Calculated properties

formula, system, method, remark, segregation energy from its most stable site in bulk W (negative if bound) (most stable site) [eV]
Mg at the symmetric Σ9 (114)[1-10] tilt GB in W (bcc), boundary loaded with 1.17 solute atoms per nm², RPBE, the same calculation in r2SCAN missed its lab check, -1.29